First-principles data

HSE06 predicts that a sheet of NiClBr has a largest local magnetic moment (spin contribution) of 1.612 μ_B.

r2SCAN gives a two-dimensional crystal of HfSe2 (untwisted bilayer, Se over a subsurface Se site of the other layer) a calculated minimum vertical band gap of 1.732 eV.